Simulation summary

Compound, Symmetry, System, Theory, Remark, ΔHf [eV atom⁻¹], experiment
Cu2BiAlSe4, I-42m, -, DFT (r2SCAN), -, -0.47, -
PtNi3S6, R3, -, rVV10, -, -0.39, -
Ta2MoO6, P-31m, -, revTPSS, doubtful: it includes the strain energy of another functional's geometry, -2.21, -
BaSrLaRuO6, F-43m, -, MACE-MPA-0 (machine-learned potential), not the ground state, -2.48, -
RhAgPtNiAl4, Pmmm, -, vdW-DF-C09, doubtful: it includes the strain energy of another functional's geometry, -0.67, -
YMnNiP2, I-4m2, -, MACE-MPA-0 (machine-learned potential), -, -0.97, -
BaSrGa2F10, Imm2, -, DFT-PBEsol, -, -3.06, -
CdHg3Te4, I-42m, -, SevenNet-0 (machine-learned potential), -, -0.26, -
Nb4Ga2BC, P312, -, DFT-PBEsol, -, -0.59, -
lead tungstate, I41/amd, -, DFT (r2SCAN), -, -2.03, PbWO4 (I41/a): formation enthalpy -1122 kJ/mol (298 K)
SrNbB4, P6/mmm, -, DFT-PBEsol, -, -0.45, -
UNiSb, P63/mmc, -, hybrid DFT (HSE06), doubtful: it includes the strain energy of another functional's geometry, -0.50, -
Fe2Ru9Au, P4/mmm, -, SCAN, doubtful: it includes the strain energy of another functional's geometry, 0.25, -
CoNi2Hg, P4/mmm, -, RPA@PBEsol, doubtful: it includes the strain energy of another functional's geometry, 0.14, -
Zn4NiCuGa2, P4/mmm, -, DFT (LDA), doubtful: it includes the strain energy of another functional's geometry, -0.02, -
Ni3ZnAg2Cu9, Cm, -, hybrid DFT (HSE06), doubtful: it includes the strain energy of another functional's geometry, 0.11, -
NbW2S5Se, P3m1, -, r²SCAN-L, doubtful: it includes the strain energy of another functional's geometry, -0.73, -
SnTe3, P4/nmm, P21/m before relaxation, r²SCAN+rVV10, -, -0.09, -
ScInN2, R-3m, -, TPSS, -, -0.87, -
Na5InF8, C2/m, -, hybrid DFT (HSE06), -, -2.80, -
Cu2PbSe2Te, Imm2, -, DFT (r2SCAN), -, -0.23, -
Fe6GaGe, P-6m2, -, SevenNet-l3i5 (machine-learned potential), -, -0.17, -
Ir3RhAl4, P2/m, -, DFT (r2SCAN), -, -0.89, -
WPtGe, Pnma, -, SCAN+rVV10, doubtful: it includes the strain energy of another functional's geometry, 0.00, -
PuMg2, Fd-3m, -, DFT (LDA), -, 0.17, -
COSe, R3m, -, RPA@r²SCAN, -, -0.37, -
HfZrTi2O8, P422, -, DFT (r2SCAN), -, -3.58, -
HfIr8, I4/mmm, -, DFT (r2SCAN), -, -0.29, -
Hg6S5Se, C222, -, DFT (LDA), doubtful: it includes the strain energy of another functional's geometry, -0.22, -
Ti6Ge2Pt, P-62m, -, DFT (r2SCAN), -, -0.67, -
Pb3Zn3S2Se4, P3m1, -, PET-MAD-S 1.6 (machine-learned potential), -, -0.65, -
MgSO, Imm2, -, MACE-MPA-0 (machine-learned potential), -, -1.39, -